{"compound": "splitting of Al(C2H5)3Cl* into Al(C2H5)2Cl* and C2H5* on the Ni2Al3(10-11) surface with aluminum as the outermost layer", "method": "r²SCAN+rVV10//rev-vdW-DF2", "remark": "the same calculation in rev-vdW-DF2 missed its lab check", "barrier height from the adsorbed reactant to the transition state [eV]": 0.49}
{"compound": "dissociation of adsorbed Al(CH3CH(CH2)CH3)3Cl into adsorbed Al(CH3CH(CH2)CH3)3 and adsorbed Cl on Al-terminated D0₂₃-ZrAl3(110)", "method": "RPBE//rev-vdW-DF2", "remark": "a reactant or product has no intact minimum", "barrier height from the adsorbed reactant to the transition state [eV]": 0.47}
{"compound": "the reaction MoO2Br2* → MoOBr2* + O* on Si-terminated tetragonal MoSi2(112) precovered with 4.0 N(CH3)2 per nm²", "system": "1.24 nm² cell", "method": "r²SCAN+rVV10//rev-vdW-DF2", "remark": "the same calculation in rev-vdW-DF2 missed its lab check on clean surfaces' barriers; the surface itself rearranges", "barrier height from the adsorbed reactant to the transition state [eV]": 0.30, "coverage-induced shift of the transition-state energy from its clean-surface value, both relative to the gas phase [eV]": 0.43}
{"compound": "the reaction (CH3)2NNH2* → CH3N(CH2)NH2* + H* on Ru(0001) precovered with 1.9 chd per nm²", "system": "1.59 nm² cell, chd: 1,3-cyclohexadiene", "method": "r²SCAN+rVV10//rev-vdW-DF2", "remark": "the same calculation in rev-vdW-DF2 missed its lab check on clean surfaces' barriers", "barrier height from the adsorbed reactant to the transition state [eV]": 0.56}
{"compound": "reaction Co(acac)3* → Co(CH3C(O)CHC(CH2)O)(acac)2* + H* on Si-terminated CoSi2(111) precovered with 5.4 Cl per nm²", "system": "1.49 nm² cell, acac: acetylacetonate", "method": "r²SCAN+rVV10//rev-vdW-DF2", "remark": "the same calculation in rev-vdW-DF2 missed its lab check on clean surfaces' barriers", "barrier height from the adsorbed reactant to the transition state [eV]": 0.90, "coverage-induced shift of the transition-state energy from its clean-surface value, both relative to the gas phase [eV]": 0.23}
{"compound": "elementary step Rh(CH2CHCH2)(CO)2* → Rh(CH2CHCH2)(CO)* + CO* over Rh(211) in the presence of 7.5 preadsorbed NH species per nm²", "system": "supercell area of 1.07 nm²", "method": "r²SCAN+rVV10//rev-vdW-DF2", "remark": "the same calculation in rev-vdW-DF2 missed its lab check on clean surfaces' barriers; the layer rearranges into a higher form than its reference, and a lower one may exist; an earlier saddle may be higher; the slab's lower magnetic state isn't used", "barrier height from the adsorbed reactant to the transition state [eV]": 0.06, "ETS relative to the gas-phase reactant [eV]": -2.65, "coverage-induced shift of the transition-state energy from its clean-surface value, both relative to the gas phase [eV]": 2.12}
{"compound": "reaction HCl* → Cl* + H* on Ru/Si-terminated CsCl-type RuSi(110) precovered with 3.1 Cl per nm²", "system": "supercell area of 0.97 nm²", "method": "r²SCAN+rVV10//rev-vdW-DF2", "remark": "the same calculation in rev-vdW-DF2 missed its lab check on clean surfaces' barriers; an adsorbed state may be short-lived", "barrier height from the adsorbed reactant to the transition state [eV]": 0.06}
{"compound": "the reaction Al(CH3CH(CH2)CH3)Cl* → Al(CH3CH(CH2)CH3)* + Cl* on Al/Cu-terminated θ-CuAl2(101)", "method": "optB88-vdW//rev-vdW-DF2", "remark": "the same calculation in rev-vdW-DF2 missed its lab check", "barrier height from the adsorbed reactant to the transition state [eV]": 0.37}